DFT results

PBEsol on HSE06 geometries predicts that a nitrogen–vacancy defect pair (N(C)–V(C)) in 4H-SiC (4H polytype, charge 0, spin 1/2, on the hexagonal site of C and the quasi-cubic site of C, about Cs symmetry, nucleus: Si with 3 C at 1.88 to 1.92 Å and 1 Si at 2.63 Å, with the most spin, mean of 2 alike) has a net spin on the atom (in its Voronoi cell) of 0.200 electrons.
r²SCAN on HSE06 geometries predicts that Pd on Si's site in diamond cubic Si in Fd-3m (charge -1, spin 1/2, about C1 symmetry, nucleus: Si with 4 Si at 2.34 to 2.36 Å, 3.88 Å from the atom with the most spin) (remark: not the lowest state that a search found; the ground state is unsure) has a net spin on the atom (in its Voronoi cell) of 0.038 electrons.
DD-PBE0 on HSE06 geometries predicts that a magnesium–nitrogen defect pair (Mg(Si)–N(O)) in α-quartz SiO2 (charge +2, spin 1/2, about C1 symmetry, nucleus: Si with 4 O at 1.60 to 1.69 Å, 2.65 Å from the atom with the most spin) has a net spin on the atom (in its Voronoi cell) of 0.021 electrons.
r²SCAN on HSE06 geometries predicts that oxygen-site phosphorus in monoclinic HfO2 in P2_1/c (charge 0, spin 1/2, on the O site with 3 Hf at a mean 2.08 Å, about C1 symmetry, nucleus: Hf with 6 O at 2.06 to 2.28 Å and 1 P at 2.45 Å, 2.45 Å from the atom with the most spin) (remark: this charge is never the stable one) has a net spin on the atom (in its Voronoi cell) of 0.053 electrons.
PBEsol on HSE06 geometries predicts that a titanium–vacancy defect pair (Ti(Si)–V(N)) in β-Si3N4 (charge -2, spin 1/2, on the N site with 3 Si at a mean 1.74 Å, about Cs symmetry, nucleus: Si with 3 N at 1.78 to 1.81 Å, 2.57 Å from the atom with the most spin, mean of 2 alike) has a net spin on the atom (in its Voronoi cell) of 0.042 electrons.